DFT results

With r2SCAN meta-GGA, we obtain for a neutral interstitial H atom (H(i)) in monoclinic LaPO4 (supercell of 24 atoms) a max. displacement of host atoms of 0.349 angstrom.